Si5CGe4 [I-4m2] by LDA -> density of states within about 0.2 eV of the Fermi level 0.052 states/eV per atom
CaLuS2 [P4/mmm] by HSE12s -> density of states within about 0.2 eV of the Fermi level 0.239 states/eV per atom, mean Fermi velocity 9.394 10⁵ m/s